{"compound": "low-density a-InGaZnO₄ model with ρ = 4.75 g·cm⁻³", "system": "O atom (bonded to 2 Ga and 1 Zn; 3.16 Å from the defect) at an O vacancy holding one H (charge -1; as H on metal; the missing O was bonded to 2 In and 1 Ga; nearest metals Ga at 1.9 Å, In at 2.0 Å, In at 2.2 Å, Zn at 3.3 Å and Zn at 3.4 Å)", "method": "LAK on r2SCAN geometries", "remark": "such values missed their lab check; a learned potential made the glass; the structure isn't a minimum in HSE06; metals trap two of the electrons, and in HSE06 such forms are almost never as stable as charge +1", "quadrupole coupling C_Q of ¹⁷O [MHz]": 5.40}
{"compound": "(101) face of alpha-cristobalite SiO₂ carrying 4.9 hydroxyls per square nanometre as single silanols", "system": "C atom (in C8H24N4Ta; bonded to 3 H and N; one of 8 alike) of the adsorbed product of the step O-H* + Ta(NMe2)5 → O-Ta(NMe2)4* + HNMe2, adsorbed at an areal density of 0.61/nm²", "method": "HSE06 ΔSCF on r2SCAN+rVV10 geometries", "remark": "not checked against measurements; the product may have lower forms", "core-level C 1s binding-energy shift (relative to C bonded to 3 H and N in gaseous Ta(NMe2)5) [eV]": 0.46}